First-principles data

Compound; Space group; System; Method; Result
Zr2CN; P4mm; -; vdW-DF2; electronic DOS in a window of about ±0.4 eV centered on the Fermi energy 0.280 states/eV per atom
RuAl2; I4/mmm; -; r2SCAN meta-GGA; bulk modulus B 185 GPa
3R-niobium(IV) sulfide; -; +0.5% biaxial strain in the (0001) plane; r²SCAN+D3(BJ); lowest Γ-point phonon frequency excluding acoustic modes (imaginary reported as negative) 217.1 cm-1
MgNdCo2P2; P-3m1; -; PBEsol+DMFT; "max. long-lived d moment (PM state) 0.182 μ_B; maximum short-time (τ = 0) d-shell moment 1.346 μ_B; quasiparticle mass renormalization 1.291"